First-principles data

Within r2SCAN+rVV10, free-standing 2H-phase MoS2 monolayer with one S atom replaced by N2 (remark: the same atoms are lower as another defect; a lower bound, as the guest's own compounds aren't counted; not checked against measurements) is found to have a ΔE_f, neutral charge state, Mo-rich, N supplied by N2 gas of 1.77 eV and a ΔE_f, neutral charge state, S-rich, N supplied by N2 gas of 3.16 eV.
Within ωB97M-V/C-PCM//B3LYP-D4, wet-chemical oxidation of the Ge-H bond in GeH(GeH3)2-H (cluster model for Ge) with an aqueous HOCl solution (one-step oxidation pathway at c_etchant = 1 M, model with 3 additional explicit H₂O) (remark: this method missed its lab check; the change with temperature is unreliable; B3LYP-D4 and ωB97M-V disagree, so the saddle may be misplaced; ωB97M-V's barriers for Ge and SiGe are far above those from measured etch rates) is found to have a common logarithm of the transition-state theory (TST) rate per bond per second in 1 molar etchant at 80 °C of -9.1.